a-InGaZnO₄ cooled at a rate of 270 × 10¹² K/s, H atom (neighbours Ga at 1.51 Å (which has 3 O); nearest O at 2.24 and 2.64 Å) at an O vacancy holding one H (charge -1; as H on metal; the missing O was bonded to 2 In and 1 Ga; nearest metals Zn at 1.7 Å, In at 2.0 Å, In at 2.5 Å, Zn at 3.0 Å and Ga at 3.5 Å)
functional: r²SCAN
remark: such values missed their lab check, which had only other elements; a learned potential made the glass; it may ionize in a larger cell; metals trap two of the electrons, and in HSE06 such forms are almost never as stable as charge +1
²H QCC (C_Q): 0.096 MHz
electric-field-gradient (EFG) asymmetry η: 0.05